First-principles data

[SevenNet-l3i5 (machine-learned potential)] Sr₂Pt (space group R3̄m): heat of formation = -0.62 eV/atom